- gaseous CoCp(CO)(SMe2), name: carbonyl(cyclopentadienyl)(dimethyl sulfide)cobalt: r2SCAN-D4//ωB97X-D3(BJ) (remark: a ground state's spin is unsure) singlet–triplet electronic energy gap (ET − ES) 0.58 eV